First-principles data

- FeIrRhPd (P4mm, no. 99), neutral Ir-on-Rh antisite, 32 atoms per supercell, pure elements as reference: DFT (LDA) (remark: doubtful: it includes the strain energy of another functional's geometry) ΔEf 0.08 eV
- Hf₂Se₃ (P2₁/m, no. 11), neutral vacancy on the Se sublattice (5-fold site), 30-atom supercell, Se-rich conditions: PET-MAD-S 1.6+D3(BJ) (machine-learned potential) ΔEf 4.99 eV
- HfVF₆ (Fm3̄m, no. 225), neutral vacancy on the F sublattice, 32 atoms per supercell, pure elements as reference: DFT-PBEsol ΔEf 6.33 eV
- Nb6WZn (I4/mmm), neutral Nb vacancy (8-fold site), 32-atom cell, from the pure elements: DFT-HSE06 (remark: doubtful: it includes the strain energy of another functional's geometry) ΔEf 3.00 eV
- Al₃BP₂As₂ (Pmm2, no. 25), neutral P-on-B antisite, 72 atoms per supercell, pure elements as reference: DFT-HSE06 (remark: doubtful: it includes the strain energy of another functional's geometry) ΔEf 0.63 eV
- Sn₂Ge₃Si₃ (Amm2, no. 38), neutral Ge-on-Sn antisite, 32 atoms per supercell, pure elements as reference: DFT (LDA) (remark: doubtful: it includes the strain energy of another functional's geometry) ΔEf -0.15 eV
- Ta₃W₂Mo (Pm, no. 6), neutral vacancy on the W sublattice (8-fold site), 36 atoms per supercell, pure elements as reference: MS0 (remark: doubtful: it includes the strain energy of another functional's geometry) ΔEf 4.36 eV
- Mg₂ZnSb₂ (P3m1, no. 156), neutral vacancy on the Zn sublattice, 45 atoms per supercell, pure elements as reference: optB88-vdW (remark: doubtful: it includes the strain energy of another functional's geometry) ΔEf 0.50 eV